- NiTiSi (P4/nmm, #129): PBEsol DOS near E_F (about ±0.2 eV) 0.545 states/eV per atom, Voigt–Reuss–Hill shear modulus 95.11 GPa, E_VRH 242.0 GPa, stiffness matrix element C11 267.4 GPa, stiffness matrix element C12 117.3 GPa, stiffness matrix element C13 122.0 GPa